DFT results

cubic YNi4In (F-43m, #216), neutral vacant indium site (Vac_{In}), 24-atom cell by r2SCAN+rVV10 => N(E) within ~0.4 eV of E_F 0.780 states/eV per atom
orthorhombic Ir6Zn3AlGa2 (Cmmm, #65) by HSE06 => calculated E_gap 0.0 eV
orthorhombic TaNiGe(100) surface (Pnma, #62), 12.4 Å film by r2SCAN => N(E) within ~0.2 eV of E_F 0.794 states/eV per atom
L21 TiCo2Al, aluminum-site rhenium (Re_{Al}), 1 in 8 by PBEsol+DMFT => long-time d-shell moment in the paramagnet (maximum over sites) 0.600 μB, largest instantaneous d-electron local moment 1.589 μB
monoclinic N2S3Cl2 (P2_1, #4) by HSE06+D3 => calculated E_g^dir 2.946 eV, hole conductivity effective mass (directional harmonic mean) 2.088 mₑ
tetragonal Sc3Co2Pd(110) surface (P4/mmm, #123), 6.7 Å film by LDA (remark: doubtful: it includes the strain energy of another functional's geometry) => surface energy γ 2.0 J/m^2
monoclinic CuC4N2H4Cl2 (C2/m, #12), two-dimensional crystal, 1 layer by HSE06+D3 => electron affinity (EA) 3.8 eV
orthorhombic GeS2 (Fdd2, #43) by WC => calculated E_g^dir 2.392 eV
Ag3O4, (010) film, about 9 Å thick, with S for the outermost O by PBEsol => calculated E_gap 0.0 eV
tetragonal Co5Ga4Ge (P4/mmm, #123) by PBEsol => heat of formation -0.3 eV per atom
MgCd2Hg2S5 (Imm2), (100) surface, 6.2 Å film by r2SCAN => VBM depth below vacuum 5.7 eV
monoclinic Na2LaSbS4 (P2/m, #10) by PBEsol => heat of formation -1.3 eV per atom
Mn3Co5 (Pmm2) by LDA => net magnetic moment μ 0.4 μB per atom
Be2Zn4TeSe5 (Cm) by HSE06 => Debye temperature (elastic) 300.0 K
tetragonal CuIn2PSe2 (I-4m2, #119) by PBEsol => K_0 64 GPa
RuPt3Cu2Al2 (Fmmm) by BEEF-vdW => N(E) within ~0.4 eV of E_F 0.497 states/eV per atom
hexagonal MoCo2(10-10) surface (P6_3/mmc, #194), 8.0 Å film by MS1 (remark: doubtful: it includes the strain energy of another functional's geometry) => surface energy γ 2.6 J/m^2
Ag2TeS (Cmc21) by PBEsol => cell parameter a 4.436 Å, b lattice parameter 10.34 Å, lattice constant c 8.237 Å, ρ 6.602 g/cc, average nearest-neighbor distance 2.524 Å, smallest interatomic separation 2.504 Å
hexagonal Ca2PdCuP2 (P-6m2, #187), neutral oxygen at an interstitial site (O_{i}), 24-atom cell by HSE06 => N(E) within ~0.4 eV of E_F 0.165 states/eV per atom
cubic MgYNiCu(110) surface (F-43m, #216), 4.6 Å film by HSE06 (remark: doubtful: the k-mesh, or the interpolation on it, may be too coarse) => N(E) within ~0.2 eV of E_F 0.512 states/eV per atom
CaNiAl, slab model of the (010) surface, about 8 Å thick (on the ordered crystal's own axes), with Co for the outermost Ni by HSEsol => N(E) within ~0.2 eV of E_F 0.566 states/eV per atom, spin polarization near the Fermi level -11.17 %, highest spin magnetic moment among all atomic sites 1.845 μB
Ga2AlAs3 (P3m1), neutral Al-on-As antisite (site 5 of 6), 36-atom cell, from the pure elements by PBEsol (remark: doubtful) => energy of formation 2.4 eV
monoclinic Zn3AsBr2I (Pm, #6), iodine-site selenium (Se_{I}), 1 in 4 by r2SCAN+SOC => calculated maximum bandgap in the neighbourhood of the Fermi energy 1.623 eV, calculated HOMO-LUMO gap 0.000 eV
orthorhombic BaPtPdAl2(110) surface (Cmme, #67), 8.9 Å film by r2SCAN+SOC => work function 3.3 eV